{"compound": "pristine AlN (10-10) facet", "system": "surface Al atom (bonded to H and 3 N; 0.1 Å above the adsorbate-free surface's top heavy atom) beside reacted SiH3(NiPr2) (split into C6H16NSi (on Al and N) and H (on Al)), 1.08 nm⁻² coverage", "method": "r2SCAN on r2SCAN+rVV10 geometries", "remark": "other products may be lower", "Bader charge of Al (ground state) [e]": 2.36, "Bader charge of Al (with the core hole, counting its charge) [e]": 2.54}